[PBEsol] V2N (I41/amd), (110) surface, 4.2 Å film: ⟨d_NN⟩ = 1.886 angstrom, extent of the slab's atomic coordinates along the surface normal = 2.866 angstrom, smallest interatomic separation = 1.840 angstrom
[PBEsol] alpha-PbO2-type GeO2, (001) slab, film thickness 9.6 Å: ⟨d_NN⟩ = 1.797 angstrom, extent of the slab's atomic coordinates along the surface normal = 9.190 angstrom, smallest interatomic separation = 1.744 angstrom